Calculated properties

| formula | symmetry | method | result | lab value |
|---|---|---|---|---|
| Mg2SiO4 (magnesium orthosilicate) | Fd-3m, #227 | HSE06 | computed smallest direct gap 7.00 eV | Mg2SiO4 (forsterite, Pnma): band gap = 8.4 eV (single crystal) |
| L10 NiCu | - | r2SCAN | mass density 9.32 g/cc; ΔE vs. competing phases 80 meV per atom; cohesion energy 4.19 eV/atom; DOS at E_F 0.92 per eV per atom | - |
| PCl5 (phosphorus pentachloride) | P4/nmm, #129 | r2SCAN+rVV10 | atomic volume 26.7 Å³ per atom | - |
| ZnPd2SiO5 | I41/a | r2SCAN | formation energy from the elements -1.45 eV/atom | - |
| LaTh3Cr8Si8 | P4/mmm, #123 | PBEsol | computed band-gap energy 0.00 eV | - |
| NiAu4S3 | P6_3/mmc, #194 | r2SCAN+rVV10 | formation energy from the elements 0.02 eV/atom | - |
| SnSi6 | P-3m1 | r2SCAN | mass density 3.17 g/cc; ΔE vs. competing phases 67 meV per atom; cohesion energy 4.40 eV/atom; DOS at E_F 0.11 per eV per atom | - |
| Zn2Sc2S5 | Cc | r2SCAN+rVV10 | mass density 3.42 g/cc; ΔE vs. competing phases 37 meV per atom; cohesion energy 4.65 eV/atom | - |
| Ba2NiAs2 | Cmcm, #63 | r2SCAN | formation energy from the elements -0.90 eV/atom | - |
| Pb2Mo2O(P2O7)2 | P-1, #2 | r2SCAN+U | maximum local moment m_max 1.52 Bohr magnetons; saturation magnetization 0.00 T; min(E_non-FM) − E_FM -90 meV per magnetic atom | - |
| NiSc2Se5 | Cm | PET-OMat, harmonic, on a structure that the potential relaxed and DFT didn't | lowest Γ-point optical phonon frequency from a machine-learned potential (negative if imaginary) 21 cm-1; highest Γ-point phonon frequency without LO-TO splitting (machine-learning potential) 314 cm-1; lowest phonon frequency at cell-doubling wavevectors from a machine-learning potential (negative if imaginary) 11 cm-1; frequency of the most unstable phonon mode with a machine-learned interatomic potential (negative, or 0 if all modes are stable) 0 cm-1; maximum phonon frequency (machine-learning potential) 314 cm-1; mean phonon frequency ⟨ω⟩ (MLIP) 156 cm-1 | - |
| V8Si3O16 | P-4m2, #115 | r2SCAN+U | formation energy from the elements -2.56 eV/atom | - |